Simulation summary

HSE06 gives substitutional germanium on the carbon site (GeC) (site 1 of 2) in Si6C in R3m, No. 160 (1 in every 8 substituted) (remark: doubtful: it includes the strain energy of another functional's geometry) a substitution energy of -1.98 eV.
r2SCAN+D3(BJ)-ATM gives substitutional sulfur on the oxygen site (SO) (next to 2 Sn and 2 Zn) in Zn4HfSnO8 in P2/m, No. 10 (1 in every 16 substituted) a substitution energy of 2.84 eV.
PBEsol predicts that Ba substituting for La in LaYbS3 in Cmcm (1 in 6) has a substitution energy of 2.10 eV.
LDA gives As substituting for Si in CaRhSi in P4/nmm (1 in 8) (remark: doubtful: it includes the strain energy of another functional's geometry) a substitution energy of 0.01 eV.
r2SCAN+D3(BJ)-ATM predicts that substitutional carbon on the nitrogen site (CN) in Zr4GaPN2 in P-6m2, No. 187 (1 in every 8 substituted) has a substitution energy of 1.35 eV.
r2SCAN-L gives substitutional mercury on the zinc site (HgZn) in Mg2LaZn3 in P6/mmm, No. 191 (1 in every 18 substituted) (remark: doubtful: it includes the strain energy of another functional's geometry) a substitution energy of 0.00 eV.
MS-PBEl gives substitutional antimony on the cadmium site (SbCd) (site 2 of 6) in Cd3ZnS3Te in P1, No. 1 (1 in every 12 substituted) (remark: doubtful: it includes the strain energy of another functional's geometry) a substitution energy of 2.25 eV.
MACE-MPA-0 (machine-learned potential) predicts that Sb substituting for Bi in cubic K3Bi in Fm-3m (1 in 8) has a substitution energy of -0.14 eV.
PBEsol gives substitutional indium on the silicon site (InSi) in Ge11Si in C2, No. 5 (1 in every 4 substituted) (remark: doubtful) a substitution energy of 0.51 eV.
r2SCAN+rVV10 gives substitutional scandium on the zirconium site (ScZr) in Ba3Zr2PbO9 in P-3m1, No. 164 (1 in every 6 substituted) a substitution energy of 2.79 eV.
PET-OMat-S (machine-learned potential) gives substitutional antimony on the tin site (SbSn) in ZrPt6Sn in P4/mmm, No. 123 (1 in every 4 substituted) a substitution energy of 0.96 eV.
PBEsol gives Cd substituting for Li in LiCl in F-43m (1 in 27) a substitution energy of 3.66 eV.
r2SCAN+rVV10 predicts that W substituting for Nb in HfNbMn2 in P4/mmm (1 in 8) (remark: doubtful: it includes the strain energy of another functional's geometry) has a substitution energy of 0.12 eV.
LDA gives Ga substituting for Sn (next to 6 S) in ZrSnS2Te2 in P3m1 (1 in 8) (remark: doubtful: it includes the strain energy of another functional's geometry) a substitution energy of -0.05 eV.
SevenNet-l3i5 (machine-learned potential) gives substitutional germanium on the silicon site (GeSi) (3-fold site) in Ca2RuSi2 in C2/m, No. 12 (1 in every 12 substituted) a substitution energy of 0.20 eV.
PET-OMat-S+D3(BJ) (machine-learned potential) predicts that substitutional scandium on the hafnium site (ScHf) (site 2 of 2) in Sr3CaHf4O12 in Pm, No. 6 (1 in every 8 substituted) has a substitution energy of 1.91 eV.
PBEsol gives substitutional magnesium on the lithium site (MgLi) in LiCl2 in P-1, No. 2 (1 in every 8 substituted) a substitution energy of -0.59 eV.
HSE06+D3(BJ) gives substitutional tin on the lead site (SnPb) in MgPbBr4 in P2/m, No. 10 (1 in every 4 substituted) (remark: doubtful: it includes the strain energy of another functional's geometry) a substitution energy of 0.49 eV.
r2SCAN gives Cu substituting for Co in ScCoIn5 in P4/mmm (1 in 4) (remark: doubtful) a substitution energy of 0.18 eV.
PBEsol gives substitutional titanium on the manganese site (TiMn) in Ge2MnSe4 in R-3m, No. 166 (1 in every 4 substituted) (remark: doubtful: it includes the strain energy of another functional's geometry) a substitution energy of -1.61 eV.
HSE06 predicts that substitutional lead on the tin site (PbSn) (site 2 of 3) in Ca2RhIr3Sn4 in C222, No. 21 (1 in every 12 substituted) has a substitution energy of 1.03 eV.
r2SCAN predicts that Pd substituting for Ag in Ru6IrAg in P4/mmm (1 in 4) has a substitution energy of -1.40 eV.
PBEsol gives substitutional indium on the thallium site (InTl) in YPdTl in P31m, No. 157 (1 in every 9 substituted) a substitution energy of -0.44 eV.
HSE06 predicts that substitutional cadmium on the indium site (CdIn) in Ti5In2 in C2/m, No. 12 (1 in every 8 substituted) has a substitution energy of 0.80 eV.